First-principles data

The reaction Si-CH3 + NH3 → Si-NH2 + CH4 of one molecule with one Si-CH3 bond in methylated silica glass (SiCOH) with three Si atoms per methyl group (simulation cell Si30C10O55H30) (1.83 Å bond selected for a low-energy activated complex, first shell of 3 O and 1 C for the attacked Si, 3 H and 1 Si for the leaving C, Si–C–neighbor angles 110°, 111°, 112°) was studied in rev-vdW-DF2 on r²SCAN+rVV10 geometries (remark: not checked against measurements; the glass is a bond-switching model), where its energy of the pre-reaction complex relative to the gas-phase molecule and the bare glass equals 0.16 eV.
Within PBE0-D3(BJ) on r²SCAN+rVV10 geometries, the reaction Si-C + H2 → Si-H + H-C of one molecule with one Si-C bond in amorphous SiCN:H dielectric whose H atomic fraction is 39% (represented by Si36N22C28H54) (reaction at one 1.89 Å bond selected for a low product state, where the attacked Si has 1 H, 1 N and 2 C ligands and the departing C binds 1 H and 3 Si at 90°, 110° and 146° to that bond) (remark: not checked against measurements; the glass is a bond-switching model) is found to have an energy of the pre-reaction complex relative to the gas-phase molecule and the bare glass of -0.13 eV.
The reaction B-O + H2 → B-H + H-O of one molecule with one B-O bond in B/P co-doped amorphous silica (3 B and 2 P per 14 Si, Si28B6P4O75 supercell) (one typical site, d(B–O) = 1.35 Å, ∠B–O–Si = 149°, attacked B coordination 3 O, leaving O coordination 1 B + 1 Si) was studied in rev-vdW-DF2 on r²SCAN+rVV10 geometries (remark: not checked against measurements; the glass is a bond-switching model), where its energy of the pre-reaction complex relative to the gas-phase molecule and the bare glass equals -0.06 eV.
Within r²SCAN on r²SCAN+rVV10 geometries, the reaction Si-CH3 + HF → Si-F + CH4 of one molecule with one Si-CH3 bond in low-k organosilicate glass (SiCOH) with a 1:1 CH3:Si ratio (Si22C22O33H66 supercell) (1.85 Å bond selected for a low-energy activated complex, first shell of 2 O and 2 C for the attacked Si, 3 H and 1 Si for the leaving C, Si–C–neighbor angles 111°, 111°, 113°) (remark: not checked against measurements; the glass is a bond-switching model) is found to have an energy of the pre-reaction complex relative to the gas-phase molecule and the bare glass of -0.39 eV.